Formula & Space group & System & Theory & Result \\
\hline
Ca$_4$NF$_5$ & Immm & at 300 kelvin & r²SCAN & median speed (heat carriers along the best direction) 2.6 km/s; median lifetime (heat carriers along the best direction) 2.8 ps \\
FeRh2Se4 & C2/m & at 300 K & r²SCAN & median speed (heat carriers along the best direction) 1.9 km/s; median lifetime (heat carriers along the best direction) 4.7 ps \\
Ca$_2$NiMnO$_6$ & P312 & at 600 kelvin & r2SCAN+U & median speed (heat carriers along the worst direction) 2.6 km/s; median lifetime (heat carriers along the worst direction) 3.8 ps \\
Mg$_3$MnO$_2$(BO$_3$)$_2$ & C2/m & at 600 kelvin & r2SCAN+U & median speed (heat carriers along the worst direction) 3.3 km/s; median lifetime (heat carriers along the worst direction) 5.0 ps \\
rhombohedral yttrium oxide chloride & - & at 300 kelvin & r2SCAN+rVV10 & median speed (heat carriers along the worst direction) 1.8 km/s; median lifetime (heat carriers along the worst direction) 70 ps \\
diplatinum silicide (Pt$_2$Si) & I4/mmm & at 300 kelvin & r²SCAN & median speed (heat carriers along the worst direction) 1.4 km/s; median lifetime (heat carriers along the worst direction) 10 ps \\
CsYCdSe$_3$ & Cmcm & at 300 kelvin & r2SCAN+rVV10 & median speed (heat carriers along the worst direction) 0.83 km/s; median lifetime (heat carriers along the worst direction) 11 ps \\
Rb$_2$MgFeH$_6$ & P-3m1 & at 300 kelvin & r²SCAN & median speed (heat carriers along the worst direction) 1.5 km/s; median lifetime (heat carriers along the worst direction) 13 ps \\
BaCr(AsO$_4$)$_2$ & C2/m & at 300 kelvin & r2SCAN+U & median speed (heat carriers along the worst direction) 1.8 km/s; median lifetime (heat carriers along the worst direction) 5.1 ps \\
manganese thiochromite (MnCr$_2$S$_4$) & C2/m & at 600 kelvin & r²SCAN & median speed (heat carriers along the worst direction) 2.2 km/s; median lifetime (heat carriers along the worst direction) 5.2 ps \\
Ni$_2$PdO$_4$ & Cmmm & at 600 kelvin & r2SCAN+U & median speed (heat carriers along the best direction) 2.8 km/s; median lifetime (heat carriers along the best direction) 3.1 ps \\
BaTiOF4 & Pbcm & temperature: 300 K & r²SCAN & median speed (heat carriers along the best direction) 1.9 km/s; median lifetime (heat carriers along the best direction) 1.0 ps \\
CaRh$_2$O$_4$ & Pnma & at 300 kelvin & r²SCAN & median speed (heat carriers along the worst direction) 2.5 km/s; median lifetime (heat carriers along the worst direction) 10 ps \\
CsV(SO$_4$)$_2$ & P-3 & at 300 kelvin & r2SCAN+U & median speed (heat carriers along the worst direction) 1.8 km/s; median lifetime (heat carriers along the worst direction) 7.1 ps \\
SnGe$_3$S$_4$ & Pm & at 600 kelvin & r2SCAN+rVV10 & median speed (heat carriers along the worst direction) 1.6 km/s; median lifetime (heat carriers along the worst direction) 14 ps \\
CsLuW2O8 & P2/c & at 600 K & r²SCAN & median speed (heat carriers along the best direction) 1.6 km/s; median lifetime (heat carriers along the best direction) 1.2 ps \\